| formula | space group | system | functional | remark | result |
|---|---|---|---|---|---|
| PdNi₂Ag₃In₉ | P3m1 | - | HSE06 | - | density of states within about 0.4 eV of the Fermi energy 0.240 states/eV per atom |
| Ca3PtGa3Sn2 | P31m | Bi substituting for Sn, 1 in 6 | mBEEF | doubtful: it includes the strain energy of another functional's geometry | substitutional energy -0.4 eV |
| PtCu2Al2 | P3m1 | neutral Al vacancy (8-fold site), 30-atom cell, from the pure elements | LDA | doubtful: it includes the strain energy of another functional's geometry | formation energy 2.4 eV |
| Na₂Mn₃Cl₈ | R3̄m | Cl-site I (I_Cl) (3-fold site), 1-in-16 replacement | TASK | - | total magnetization of the cell 30 Bohr magnetons; maximum spin magnetic moment on a single atom 4.639 Bohr magnetons |
| AuAlSe₂ | I4̄2d | - | CAM-B3LYP | - | volume per atom 25 Å^3/atom |
| BeCdSnPbAs₄ | I4̄ | - | PBEsol | - | volume per atom 25 Å^3/atom |
| ZnCd4SeS4 | P1 | - | PET-MAD-S 1.6 (machine-learned potential) | - | polycrystalline shear modulus in the Voigt-Reuss-Hill approximation 18.31 GPa; Hill Young's modulus E_H 49.93 GPa; highest Γ-point phonon frequency of the simulation cell 300.9 cm-1; mixing enthalpy with respect to I4̄ ZnCd₄Se₅ and I4̄ ZnCd₄S₅ 1.868 meV atom⁻¹; VRH Poisson's ratio 0.363; isotropic aggregate V_P 4.189 km s⁻¹ |
| In₅Se₈ | I4̄m2 | neutral missing Se atom (V_Se) (3-fold site), 26-atom supercell | r2SCAN | - | average outward displacement of the defect's nearest neighbors 0.404 Å; largest displacement of a host atom 0.673 Å |
| RbLi2BiCl6 | R-3 | (11-20) surface, 9.9 Å film | HISS | - | calculated direct band gap 4.923 eV |
| BaGaSbF | P4/nmm | - | r2SCAN | - | volume per atom 25 Å^3/atom |
| YScInN3 | Pmmn | - | HSE06 | - | calculated direct band gap 2.308 eV |
| Nb₁₀Sn₇ | P3̄1m | neutral Nb self-interstitial (Nbᵢ), supercell size: 34 atoms, chemical potential limit: Sn-rich | SevenNet-0 (machine-learned potential) | - | formation energy -0.3 eV |
| stannite Cu2ZnGeSe4 | I-42m | Sn substituting for Zn, 1 in 4 | PBEsol | - | substitutional energy 1.5 eV |
| L12 AgCu₃ | - | (111) surface, 4.3 Å thick layer | HSE06 | - | density of states within about 0.2 eV of the Fermi energy 0.282 states/eV per atom |
| MnGaGe | I4/mmm | neutral missing Ga atom (V_Ga), 30-atom supercell | r²SCAN+rVV10 | - | density of states within about 0.4 eV of the Fermi energy 0.487 states/eV per atom; spin polarization near the Fermi level -23.17 %; total magnetization of the cell 31.41 Bohr magnetons; maximum spin magnetic moment on a single atom 3.402 Bohr magnetons |
| MoIr2Al | P4/mmm | Mn substituting for Ir, 1 in 16 | PBEsol | - | density of states within about 0.4 eV of the Fermi energy 0.406 states/eV per atom |
| CuGa3P2Se2 | P-4m2 | Si substituting for P, 25% Si | r2SCAN | - | a-axis length 3.896 Å; c-axis lattice parameter 11.22 Å; avg. dopant–NN distance (4 neighbors) 2.364 Å; change in average atomic volume 1.305 % |
| MgC₂ | P4₂/mnm | (110) surface, 13.9 Å thick layer | HISS | - | electron affinity 3.5 eV |
| YbNi₄As₂ | P4₂/mnm | (001) surface, 5.5 Å thick layer | PBEsol | - | surface energy γ 1.8 J/m^2 |
| Pt7ZnSi2 | I4/mmm | (100) surface, 3.9 Å film | r2SCAN | - | average nearest-neighbor distance ⟨d_NN⟩ 2.431 Å; z_max − z_min of the slab's atomic positions 2.283 Å; shortest interatomic distance 2.395 Å |
| Pt₆PdSn | P4/mmm | Sn-site Ga (Ga_Sn), 1-in-4 replacement | r2SCAN | - | density of states within about 0.4 eV of the Fermi energy 0.930 states/eV per atom |
| Ta₂TiC₃ | Pmmm | neutral Ta-on-Ti antisite defect (Ta_Ti), 48-atom supercell | r2SCAN | - | density of states within about 0.4 eV of the Fermi energy 0.303 states/eV per atom |
| wolframite-type MgMoO₄ | P2/c | (001) surface, 7.3 Å thick layer | r²SCAN+rVV10 | - | VBM depth below vacuum 7.3 eV |
| UPb₂TeO₈ | P2₁/c | neutral missing O atom (V_O) (site 2 of 4), 24-atom supercell | DSH | - | calculated largest energy gap near the Fermi level 3.756 eV; calculated E_LUMO − E_HOMO 3.756 eV |